Simulation summary

According to DFT-LDA, SnAg2BaS2Se2 (space group C2) (remark: doubtful: the gap is so narrow that the bands may be crossed or inverted) has a calculated min. direct gap of 0.344 eV. At the PET-OMat-S (machine-learned potential) level, intermetallic Ru5IrNi3 (space group P31m) shows a formation energy per atom of 0.11 eV atom⁻¹. According to DFT (PBEsol), FeB-type ZrGe has a lowest q = 0 optical phonon frequency ν_opt (minus sign if imaginary) of 105.0 1/cm. At the DFT (r2SCAN) level, AgAu2TeSe3I (space group Cm) shows a formation energy per atom of -0.05 eV atom⁻¹.